ωB97M-V//ωB97X-D3(BJ) run on the gas-phase dissociative electron attachment e⁻ + IrMeCl3 → IrCl3 + CH3⁻ (remark: not checked against measurements) finished: E_th (thermochemical, 0 K) = 2.18 eV
CCSD(T)//ωB97X-D3(BJ) run on reaction GeCl(OH)₂(g) + e⁻ → GeCl(OH)(g) + OH⁻(g) (remark: not checked against measurements) finished: E_th (thermochemical, 0 K) = 0.32 eV
ωB97M-V//ωB97X-D3(BJ) run on dissociative (e,2e) reaction of gas-phase TeOBr₂ leading to neutral TeBr₂ and the O⁺ ion (remark: not checked against measurements) finished: E_th (thermochemical, 0 K) = 17.18 eV
ωB97M-V//ωB97X-D3(BJ) run on gas-phase ion-pair formation e⁻ + GaMe2(NiPr2) → GaMe2⁻ + NiPr2⁺ (rearranged) + e⁻ (remark: not checked against measurements) finished: E_th (thermochemical, 0 K) = 7.46 eV
CCSD(T)//ωB97X-D3(BJ) run on TaH₂F₂ + F⁻ channel of DEA to gaseous TaH₂F₃ (remark: not checked against measurements) finished: E_th (thermochemical, 0 K) = 2.42 eV
ωB97M-V//ωB97X-D3(BJ) run on gas-phase dissociative ionization e⁻ + AlH(tBu) → AlH + tBu⁺ + 2 e⁻ (remark: not checked against measurements) finished: E_th (thermochemical, 0 K) = 7.89 eV
ωB97M-V//ωB97X-D3(BJ) run on gas-phase ion-pair formation e⁻ + TiCpBr2 → TiCpBr⁺ + Br⁻ + e⁻ (remark: not checked against measurements) finished: E_th (thermochemical, 0 K) = 7.21 eV
ωB97M-V//ωB97X-D3(BJ) run on gas-phase ion-pair formation e⁻ + HfH(NMe2)2 → HfH(NMe2)⁺ + NMe2⁻ + e⁻ (remark: not checked against measurements) finished: E_th (thermochemical, 0 K) = 9.81 eV